Simulation summary

## ordered Ga$_{0.125}$Al$_{0.875}$N (Cm), Pt$_{\mathrm{Al}}$ defect, ordered alloy, Wyckoff position 2a, coordinated by 4 N at an average distance of 1.90 Å
r2SCAN meta-GGA results
nearest-neighbour Pt–N distance, charge state +3: 1.94 Å
Δr(Pt) from the lattice site, q = +3: 0.08 Å
nearest-neighbour Pt–N distance, charge state +2: 1.99 Å
Δr(Pt) from the lattice site, q = +2: 0.10 Å
nearest-neighbour Pt–N distance, charge state +1: 2.03 Å
Δr(Pt) from the lattice site, q = +1: 0.06 Å

## β-silicon nitride, Pt$_{\mathrm{i}}$ defect
HSE06 hybrid DFT results
nearest-neighbour Pt–N distance, charge state +2: 2.40 Å
nearest-neighbour Pt–N distance, charge state +1: 2.37 Å
nearest-neighbour Pt–N distance, charge state 0: 2.36 Å
nearest-neighbour Pt–Si distance, charge state -2: 2.47 Å

## wurtzite aluminum nitride, Pt$_{\mathrm{Al}}$ defect
r2SCAN meta-GGA results
nearest-neighbour Pt–N distance, charge state -1: 2.08 Å
Δr(Pt) from the lattice site, q = -1: 0.24 Å
nearest-neighbour Pt–N distance, charge state -2: 2.06 Å
Δr(Pt) from the lattice site, q = -2: 0.49 Å
nearest-neighbour Pt–N distance, charge state -3: 2.11 Å
Δr(Pt) from the lattice site, q = -3: 0.58 Å